- monoclinic HfO2, complex of substitutional titanium on the hafnium site and a nitrogen interstitial, charge +2, spin 1/2, about C1 symmetry, nucleus: Hf with 7 O at 2.03 to 2.43 Å, 3.23 Å from the atom with the most spin: PBEsol on HSE06 geometries (remark: the isotropic part lacks core polarization) Hf-177 isotropic HFCC 17.4 MHz, ¹⁷⁷Hf dipolar HFC A_dip (A∥ = A_iso + 2A_dip) 1.64 MHz